tetragonal B₂CS (space group No. 122); r²SCAN; total magnetic moment per atom 0.00 μ_B/atom
tetragonal CsRaBiTeO₆ (space group No. 131); PBEsol; shallow-donor binding energy in the hydrogenic effective-mass approximation 3.47 meV; a_B* of a hydrogen-like donor 58.9 Å; static relative permittivity ε_r screening a point charge 35.5
tetragonal Ba₄Hf₂C₂O₇ (space group No. 129); HSE06; computed energy gap 4.28 eV
rhombohedral Sr₃Lu₄O₉ (space group No. 155); HSE06; computed energy gap 4.71 eV
orthorhombic WMo₂Te₆ (space group No. 63); r2SCAN+rVV10; total magnetic moment per atom 0.00 μ_B/atom
Ni6Ge6P (space group Pmn21); r²SCAN; V/N 14.0 Å^3/atom
Y10O9(O2)6 (space group C2/m); r2SCAN+rVV10; shear modulus G 55 GPa; tensile modulus 148 GPa
Zr5Ni6Sn5 (space group I-4m2); r²SCAN; V/N 18.2 Å^3/atom
orthorhombic InAlSiTe₄ (space group No. 23); r2SCAN+rVV10; V/N 33.0 Å^3/atom
monoclinic NaTmZrSe₄ (space group No. 13); r2SCAN+rVV10 (remark: 4f moments left out); total magnetic moment per atom 0.00 μ_B/atom
tetragonal Ta₂RhAu (space group No. 129); r²SCAN; E_form -0.28 eV atom⁻¹
MgVRh2 (space group Fm-3m); r²SCAN; total magnetic moment per atom 0.00 μ_B/atom
monoclinic AgC₂O₂ (space group No. 14); r2SCAN+rVV10; V/N 11.8 Å^3/atom
Ti15TeO32 (space group Cm); r2SCANh; E_form -3.18 eV atom⁻¹
ZnInAlO4 (space group Cmcm); HSE06, of the electrons alone, at long wavelengths; refractive index anisotropy (Δn) 0.032; refractive index n 1.870
LiInO2 (space group R-3m); r²SCAN; r2SCAN electronic dielectric constant 3.79